Q: What does DD-PBE0 on HSE06 geometries give for Hf on Al's site next to Y on Al's site in wurtzite AlN in P63mc (charge -1, spin 1, about Cs symmetry, nucleus: Al with 4 N at 1.82 to 1.90 Å, 5.47 Å from the atom with the most spin, mean of 2 alike) (remark: the isotropic part lacks core polarization)?
A: The a_iso(²⁷Al) is 14.3 MHz and the axial part b of the aluminum-27 hyperfine interaction (A∥ = A_iso + 2b) is 0.69 MHz.